Computed values

Within r2SCAN, HfTa2O6F2 (Cm) is found to have a mean atomic volume of 12.6 A^3/atom.
Within PBE, Sb2O2(SO4) (P21212) (no spin) is found to have a mean atomic volume of 17.4 A^3/atom.
Within r2SCAN, BaGe2S4 (No. 5) is found to have a magnetic moment of 0.00 μB per atom.
TiMo2C2 (No. 166) was studied in PBEsol, where its crystallographic density Dx equals 7.80 g/cm3 and its DOS(EF) equals 0.58 per eV per atom.
Within r2SCAN, Li2PtH6 (lithium hexahydridoplatinate(IV)) (No. 225) is found to have a magnetic moment of 0.00 μB per atom.
Within r2SCAN, AsPS4 (No. 9) is found to have a mean atomic volume of 29.9 A^3/atom.
BaCu3P3 (No. 223) was studied in r2SCAN, where its crystallographic density Dx equals 5.30 g/cm3, its E_hull (compound itself excluded from the hull) equals 68 meV/atom, its cohesive energy (E_coh) equals 3.88 eV per atom and its DOS(EF) equals 0.45 per eV per atom.
ZrCo2B (No. 166) was studied in PBE, where its B0 equals 179 GPa.
Within PBE, NaFe3O5 (Cc) is found to have a magnetic moment of 0.00 μB per atom.
Ca6Ni2Sn (No. 71) was studied in r2SCAN, where its mean atomic volume equals 28.0 A^3/atom.
Ir2Be (No. 166) was studied in optB86b-vdW, where its crystallographic density Dx equals 17.33 g/cm3, its E_hull (compound itself excluded from the hull) equals 210 meV/atom and its DOS(EF) equals 0.60 per eV per atom.
Within HSEsol, CsAg2Sc3Te6 (No. 12) is found to have a mean atomic volume of 30.6 A^3/atom.